## Rh growth on Rh(211) by thermal ALD with alternating pulses of Rh(Cp)(COD) and O2, doses: 10 Pa for 2 s then 100 Pa for 10 s, with 5 s purges, cod: 1,5-cyclooctadiene
a mean-field microkinetic model on RPBE//rev-vdW-DF2 (worse than guessing on published processes) results
remark: this model missed its lab check; depends on steps whose barriers are unknown; every site acts as a step edge in the model; the precursor already loosens a ligand as it lands; the model has no sink for the precursor's carbon, so any that stays limits growth; crowding rests on a rough rule; saturation is unsure, as dense layers rebuild the surface; etching; that may be false, as this functional puts deposition too far uphill; the outcome rests on a by-product's vapour pressure, which is very unsure; etching may be this functional's error
net Rh growth per cycle (400 °C): -1.9 atoms/nm²